Computed values

Within DFT (r2SCAN), InSn (P63/mmc) is found to have a density of states within about 0.2 eV of the Fermi level of 0.494 states/eV per atom, a mean Fermi velocity of 10.61 10⁵ m/s, a shear modulus (Hill average) of 10.80 GPa, a Young's modulus (Hill average) of 30.02 GPa, an elastic constant C11 of 55.86 GPa and an elastic constant C12 of 37.74 GPa.